Calculated properties

compound, symmetry, system, theory, remark, result
(010) Ca2N2S surface, C2/c, 3.9 Å thin film, hybrid DFT (HSE06), -, calculated band gap 0.99 eV
MgGaAlO4, C2/m, "V_O^0 center (next to 1 Al, 1 Ga and 2 Mg), 42-atom cell, μ_i = μ_i(pure element)", DFT (PBEsol), -, formation enthalpy 5.61 eV
(110) V4W3Cr surface, P4/mmm, 10.7 Å thin film, DFT (PBEsol), -, DOS near E_F (about ±0.2 eV) 0.920 states/eV per atom
NaGaTe2, C2/m, -, WC, -, V/N 27.3 Å^3/atom
ordered In0.5Ga0.5N, Cc, "V_N^0 center (site 2 of 4), 32-atom cell, μ_i = μ_i(pure element)", hybrid DFT (HSE06), doubtful: it includes the strain energy of another functional's geometry, formation enthalpy 3.15 eV
V8N, P4_2/mnm, -, SOGGA, doubtful: it includes the strain energy of another functional's geometry, ΔH_f -0.39 eV/atom
(11-20) KCrSeTe surface, R3m, 7.9 Å thin film, DFT-LDA, -, magnetic moment per atom 0.75 μB/atom
TiNbS4, P2/m, -, PET-MAD-S 1.6 (machine-learned potential), doubtful: it includes the strain energy of another functional's geometry, mixing energy relative to TiS2 and NbS2 in the P-3m1 structure 4.288 meV atom⁻¹
Nb2Ni3Si, R-3m, -, MS-B86bl, -, DOS near E_F (about ±0.4 eV) 1.184 states/eV per atom
Ag3Br2Cl2, P-1, "(100) surface, 7.8 Å film", DFT (PBEsol), -, CBM depth below vacuum 6.03 eV
BaSc2Se4O12, P-1, "Sc_i^0 center, 38-atom cell, μ_i = μ_i(pure element)", hybrid DFT (HSE06), -, formation enthalpy -2.48 eV
Cs2AgAuF6, I4/mmm, -, HSEsol, -, harmonic mean of the directional hole effective masses 1.520 m_0
(110) MoMn2Ga surface, Fm-3m, 6.2 Å thin film, DFT (r2SCAN), doubtful, WF 4.48 eV
Mg5Ag4Cu, P4/mmm, "Zn_Ag center (8-fold site), on 1 of 16 sublattice sites", DFT (r2SCAN), -, ΔE_sub 0.24 eV
RbKNaSb, P-3m1, "(10-10) surface, 4.9 Å film", DFT (r2SCAN), -, ⟨d_NN⟩ 3.154 Å; separation of the film's two opposite outermost atomic planes 4.151 Å; shortest interatomic contact 2.835 Å
NbWS3Se, Pm, "freestanding sheet, 1L nanosheet", r2SCAN+D3(BJ), doubtful, WF 5.74 eV